Simulation summary

PBEsol on HSE06 geometries gives the S-vacancy pair (SO–VZn) in wurtzite zinc oxide (P6_3mc) (charge -1, spin 1/2, about Cs symmetry, nucleus: O with 4 Zn at 1.96 to 1.98 Å, 3.48 Å from the atom with the most spin, mean of 2 alike) (remark: this charge is never the stable one) a ¹⁷O isotropic hyperfine coupling constant of -1.29 MHz, an electron–nuclear dipolar coupling constant T for ¹⁷O (A∥ = A_iso + 2T) of -2.70 MHz, a ¹⁷O C_Q of -0.54 MHz and a Voronoi spin population of the atom of 0.016 electrons.
r2SCAN on HSE06 geometries gives the C-C pair (CO–CO) in sapphire (alumina) (charge +1, spin 1/2, about C1 symmetry, nucleus: Al with 3 O at 1.74 to 1.80 Å and 2 C at 2.02 to 2.06 Å, 2.02 Å from the atom with the most spin) (remark: the isotropic part lacks core polarization) a ²⁷Al isotropic hyperfine coupling constant of 16.2 MHz and an axial part b of the aluminum-27 hyperfine interaction (A∥ = A_iso + 2b) of 2.82 MHz.
r2SCAN on HSE06 geometries predicts that the N-N pair (NO–NO) in monoclinic zirconia (charge +2, spin 1, on the O site with 3 Zr at a mean 2.09 Å and the O site with 3 Zr at a mean 2.09 Å, about C1 symmetry, nucleus: Zr with 6 O at 2.03 to 2.31 Å and 1 N at 2.35 Å, 3.13 Å from the atom with the most spin) (remark: the ground state is unsure; the isotropic part lacks core polarization; in a test radical the isotropic part was over 25% off the all-electron value) has a ⁹¹Zr anisotropic hyperfine coupling constant b (A∥ = a + 2b) of -3.63 MHz.
PBE0-D3(BJ)//ωB97X-D3(BJ) predicts that the gas-phase dissociation La(NMe2)2(OH) → La(NMe2)2 + OH (remark: not checked against measurements) has a bond cleavage energy at 0 K of 4.99 eV.
DD-r2SCAN gives the Ti-N pair (Ti(Hf)–N(i)) in monoclinic hafnium oxide (P2_1/c) (net spin 0 μB at charge +3 and 1 μB at charge +2, in a metastable form at charge +2) (remark: it has rearranged away from the named sites; such values missed their lab check) a ΔE_rel at q = +3, initial geometry q = +2 of 1.09 eV, a mean number of phonons emitted (Huang–Rhys factor) on relaxing in charge state +3 from the charge +2 geometry of 22, a 1D effective phonon energy ħΩ, charge +3, +3/+2 CCD of 44 meV, a ΔE_rel at q = +2, initial geometry q = +3 of 1.13 eV, a mean number of phonons emitted (Huang–Rhys factor) on relaxing in charge state +2 from the charge +3 geometry of 24 and a 1D effective phonon energy ħΩ, charge +2, +3/+2 CCD of 42 meV.
ωB97M(2) with measured sublimation enthalpies gives the reaction Cu(P(CH3)3)Cp(g) + 7/20 H2O(g) → Cu(s) + 19/20 CpH(g) + P(CH3)3(g) + 1/10 CO2(g) + 3/20 CO(g) (remark: the same calculation in ωB97M-V missed its lab check) a reaction enthalpy at 298 K of 0.51 eV.
r2SCAN+rVV10//rev-vdW-DF2 predicts that H2O on CO/Ir(111) at a precoverage of 7.8 CO/nm² (1.03 nm² cell) (remark: the same calculation in rev-vdW-DF2 missed its lab check on clean surfaces) has an E_ads (negative if bound) of -0.52 eV.
r2SCAN meta-GGA predicts that the C-F pair (C(i)–F(i)) in 4H-silicon carbide (in its lowest form at each charge) (remark: the spin is unsure; not checked against measurements) has a lowest principal value of the force dipole tensor at defect charge q = -1, Fermi level at the top of the valence band (positive when it dilates the crystal) of 17.2 eV, a second-largest principal value of the elastic dipole tensor P_ij at q = -1 with the Fermi level at the valence band edge (positive sign for expansion) of 23.6 eV and a P_1 in the -1 charge state for E_F = E_v (elastic dipole principal values ordered P_1 ≥ P_2 ≥ P_3, positive for dilatation of the crystal) of 34.6 eV.
r2SCAN+rVV10 gives one triplet O2 molecule in a-Ta2O5 (at one cell's lowest site, centred 2.5 Å from the nearest atom of the undisturbed glass, closest contact O to O 2.65 Å, at rest) (remark: a learned potential made the glass; the search can miss sites where the gas takes an electron or reacts) a net charge of the molecule from Bader analysis of -0.02 e, a retained fraction of the free molecule's spin moment, m/m_free of 0.98, a bond distance within the molecule of 1.223 angstrom, a max. atomic displ. (host atoms) of 0.22 angstrom and a strain energy stored in the glass of 0.07 eV.
RPBE on r2SCAN+rVV10 geometries predicts that one Ca atom on free-standing monolayer 1H-WSe2 with one Se vacancy in the upper face (remark: not checked against measurements) has an out-of-plane diffusion barrier across the sheet from the top side, from the landing site of 6.21 eV and an activation energy for passing through the sheet from below, starting from the landing site of 4.58 eV.
DFT (PBEsol) predicts that the band of the umbrella of CH3 bonded to N (mixed with the antisymmetric deformation of CH3 bonded to N; 8 modes per cell) at the reacting site after the step Ti(NMe2)4 → Ti(NMe2)3* + NMe2* on Ru(0001), with a quarter layer of O in hcp hollows (2×2) (1.0 nm² cell) (remark: not checked against measurements; the product may have lower forms) has an infrared intensity I_⊥ (per cell, field perpendicular to the surface plane) of 1.0 km/mol.
HSE06 on r2SCAN+rVV10 geometries gives a slab model of the orthorhombic Pca21 Hf0.5Zr0.5O2 (011) surface (free-standing, 6 cation layers) (polar axis c, Hf and Zr in alternate planes, with 1 × (F⁻ added on the positive face and O replaced by F on the negative face) per 37 Å² cell) (remark: not checked against measurements; the bare film is only metastable) a reaction energy per pair of surface charges added to the bare film, consuming HF and releasing H2O (negative = favorable) of -4.004 eV and an ionization energy shift with respect to the bare film (referenced to the bulk band edge, average of both faces) of 0.73 eV.